DFT results

| formula | case | method | remark | lg of the substrate-to-substrate uptake rate ratio, W(110) divided by Si₃N₄, T = 150 °C | lg of the substrate-to-substrate uptake rate ratio, W(110) divided by Si₃N₄, T = 250 °C | lg of the substrate-to-substrate uptake rate ratio, W(110) divided by Si₃N₄, T = 350 °C |
|---|---|---|---|---|---|---|
| uncovered W(110) vs. NH₂/NH-terminated amorphous Si₃N₄ (4.3 and 4.3 per nm² respectively) | initial uptake of HfI4 after the inhibitor aniline (100 Pa; a full layer wherever it stays), precursor partial pressure 10 Pa | transition-state theory on rev-vdW-DF2//r2SCAN+rVV10 (no better than guessing on published processes) | this method missed its lab check on sticking probabilities; first steps on ideal surfaces, not a film's selectivity; one patch of a glass that a learned potential made; the slab has a lower form; this approach missed its lab check on selectivity; uptake on Si3N4 may be too high; uptake on W(110) may be too high | 0.0 | 0.0 | 0.0 |